Calculated properties

InS(100) covered by PtSb(10-10); r2SCAN+rVV10 (remark: this method failed a lab check: work of separation); W_sep 0.53 J m-2
Sb2Te2Se(0001) covered by Mo2C(101); r2SCAN+rVV10 (remark: this method failed a lab check: work of separation); W_sep 2.16 J m-2